Computed values

Crystal & Space group & Case & Theory & Remark & Result \\
\hline
CoSi2 & Fm-3m & added Pt atom, having taken the site of one Co, which it pushed off & DFT-r2SCAN & probably only metastable against splitting into two defects & relaxation volume V_rel calculated with a supercell of 192 lattice sites 12.2 Å3; minimum interatomic distance between the defect atom and Si 2.47 Å; Bader charge of the Pt defect atom -2.33 e \\
zinc-blende CdTe & No. 216 & titanium-for-cadmium substitution, total magnetization (μB): 1 for q = +1, 2 for q = 0 & DFT-r2SCAN & such energies were too low in their lab check & vertical photoluminescence energy for electron capture at charge +1 0.30 eV; vertical optical ionization energy, electron to the conduction band, initial charge state 0 0.71 eV; vertical emission energy for radiative hole capture at charge state 0 0.46 eV; vertical excitation energy from the VBM to the defect level, initial charge state +1 0.88 eV \\